Calculated properties

With r2SCAN+rVV10, we obtain for triclinic C₁₄H₁₈Cl₂N₂O₂ (P1̄) a magnitude of e²qQ/h at the N site of 1.30 MHz, a highest N NQR frequency of 1.05 MHz, a principal component of the electric field gradient at the chlorine site of -2.51 ×10²¹ V/m², a (Vxx − Vyy)/Vzz at the Cl site of 0.82, a magnitude of e²qQ/h at the Cl site of 4.96 MHz and a highest Cl NQR frequency of 2.74 MHz. With DFT-r2SCAN, we obtain for rhombohedral Ag₄Ca₂SrBa (R3̄m) a magnitude of e²qQ/h at the Sr site of 4.00 MHz, a highest Sr NQR frequency of 0.667 MHz, a principal component of the electric field gradient at the calcium site of 0.14 ×10²¹ V/m², a (Vxx − Vyy)/Vzz at the Ca site of 0.00, a magnitude of e²qQ/h at the Ca site of 0.142 MHz and a highest Ca NQR frequency of 0.030 MHz. With DFT-r2SCAN, we obtain for monoclinic TcBi₂CaO₆ (P2₁/c) a magnitude of e²qQ/h at the Bi site of 159 MHz, a highest Bi NQR frequency of 26.0 MHz, a principal component of the electric field gradient at the technetium site of 2.46 ×10²¹ V/m², a (Vxx − Vyy)/Vzz at the Tc site of 0.64, a magnitude of e²qQ/h at the Tc site of 7.68 MHz and a highest Tc NQR frequency of 1.24 MHz. With DFT-r2SCAN, we obtain for orthorhombic BiAu₂Pd (Pmmn) a magnitude of e²qQ/h at the Bi site of 202 MHz and a highest Bi NQR frequency of 30.9 MHz. With DFT-r2SCAN, we obtain for orthorhombic Al₁₀Ru₂La (Cmcm) a magnitude of e²qQ/h at the Ru site of 30.6 MHz and a highest Ru NQR frequency of 8.82 MHz. With DFT-r2SCAN, we obtain for orthorhombic MgBiF₅ (Immm) a magnitude of e²qQ/h at the Mg site of 5.43 MHz and a highest Mg NQR frequency of 1.44 MHz. Calculations on monoclinic TcK₂Br₂Cl₄ (C2/m) with r2SCAN+rVV10 yield a magnitude of e²qQ/h at the Tc site of 8.62 MHz, a highest Tc NQR frequency of 1.44 MHz, a principal component of the electric field gradient at the bromine site of 30.7 ×10²¹ V/m², a (Vxx − Vyy)/Vzz at the Br site of 0.02, a magnitude of e²qQ/h at the Br site of 229 MHz and a highest Br NQR frequency of 115 MHz. With r2SCAN+rVV10, we obtain for rhombohedral Bi₂HgK₂Cs₂ (R3̄m) a magnitude of e²qQ/h at the K site of 1.21 MHz, a highest K NQR frequency of 0.606 MHz, a principal component of the electric field gradient at the bismuth site of 60.5 ×10²¹ V/m², a (Vxx − Vyy)/Vzz at the Bi site of 0.00, a magnitude of e²qQ/h at the Bi site of 618 MHz and a highest Bi NQR frequency of 103 MHz. With r2SCAN+U, we obtain for monoclinic WMnMg₂O₆ (P2₁/c) a magnitude of e²qQ/h at the Mn site of 57.5 MHz, a highest Mn NQR frequency of 15.6 MHz, a principal component of the electric field gradient at the tungsten site of -9.30 ×10²¹ V/m² and a (Vxx − Vyy)/Vzz at the W site of 0.50. Calculations on Ni8Ga2B (Immm) with DFT-r2SCAN yield a magnitude of e²qQ/h at the B site of 1.34 MHz and a highest B NQR frequency of 0.672 MHz. With DFT-r2SCAN, we obtain for LaCuAgSi2 (I-4m2) a magnitude of e²qQ/h at the Cu site of 7.09 MHz, a highest Cu NQR frequency of 3.55 MHz, a principal component of the electric field gradient at the silver site of -3.78 ×10²¹ V/m², a (Vxx − Vyy)/Vzz at the Ag site of 0.00, a principal component of the electric field gradient at the silicon site of 1.59 ×10²¹ V/m² and a (Vxx − Vyy)/Vzz at the Si site of 0.00. Calculations on tetragonal AlFe₅Nb₂B₂ (P4/mbm) with DFT-r2SCAN yield a magnitude of e²qQ/h at the Al site of 1.55 MHz, a highest Al NQR frequency of 0.465 MHz, a principal component of the electric field gradient at the boron site of 0.13 ×10²¹ V/m², a (Vxx − Vyy)/Vzz at the B site of 0.96, a magnitude of e²qQ/h at the B site of 0.131 MHz and a highest B NQR frequency of 0.075 MHz. With DFT-r2SCAN, we obtain for tetragonal Ga₂IrRu (P4/mmm) a magnitude of e²qQ/h at the Ga site of 4.17 MHz and a highest Ga NQR frequency of 2.36 MHz. With DFT-r2SCAN, we obtain for monoclinic Zn₂PtNi₂ (C2/m) a magnitude of e²qQ/h at the Zn site of 8.01 MHz and a highest Zn NQR frequency of 2.37 MHz. With DFT-r2SCAN, we obtain for monoclinic MnNa₃Sb₂Se₆ (C2/m) a magnitude of e²qQ/h at the Sb site of 8.26 MHz and a highest Sb NQR frequency of 2.45 MHz. With DFT-r2SCAN, we obtain for monoclinic GaZn₆AuBa₂ (C2/m) a magnitude of e²qQ/h at the Ga site of 7.44 MHz and a highest Ga NQR frequency of 4.23 MHz.